First-principles data

Formula & Space group & System & Method & Remark & Result \\
\hline
Sn2Si3Ge3 & Pm & - & DFT (PBEsol) & - & enthalpy of formation 0.11 eV atom⁻¹ \\
Cs2 K2 Sb2 Zn1 & R-3m & - & hybrid DFT (HSE06) & - & computed minimum direct energy gap 1.660 eV \\
Ge1 Si4 Sn1 & P3m1 & -1.6% uniaxial strain parallel to [0001] & DFT (LDA) & - & V/N 21.7 A^3/atom \\
BaCaSbBr & R-3m & - & DFT (PBEsol) & - & directionally averaged long-wavelength refractive index 2.425 \\
Ga4AlSb5 & I-4 & - & optB86b-vdW & doubtful: it includes the strain energy of another functional's geometry & enthalpy of formation -0.13 eV atom⁻¹ \\
ordered Rb0.5Li0.5TaO3 & Pmm2 & - & hybrid DFT (HSE06) & - & m_e* 0.47 m0 \\
Al2 As6 Ga5 P1 & R3m & - & DFT (PBEsol) & - & m_e* 0.06 m0 \\
Ag1 H6 Ir1 K2 & P-3m1 & - & DFT (PBEsol) & - & elastic stiffness constant C33 148.1 GPa; elastic stiffness constant C44 2.94 GPa; Poisson's ratio from the Hill-averaged bulk and shear moduli 0.293 \\
ordered SnCl1.5Br0.5 & Cmcm & - & rVV10 & - & enthalpy of formation -1.09 eV atom⁻¹ \\
Rh2 Ta1 & Cmcm & - & SevenNet-l3i5 (machine-learned potential) & - & V/N 15.4 A^3/atom \\
Sc2Te3 (scandium(III) telluride) & C2/c & - & DFT (PBEsol) & - & Θ_D (elastic) 241.1 K \\
Rb2SrSn2Se4 & C2/m & - & PET-MAD-S 1.6 (machine-learned potential) & - & VRH shear modulus G 10.58 GPa; Young's modulus (Voigt–Reuss–Hill average) 27.15 GPa; Poisson's ratio from the Hill-averaged bulk and shear moduli 0.283; longitudinal sound velocity v_l (polycrystalline) 2.792 km s⁻¹; transverse wave speed c_T in a polycrystalline solid 1.535 km s⁻¹; Θ_D (elastic) 158.2 K \\